Within r²SCAN+rVV10, the (110) surface plane of tetragonal lanthanum magnesium antimonide (La2MgSb4) in P-4m2 is found to have a surface formation energy of 0.80 J/m².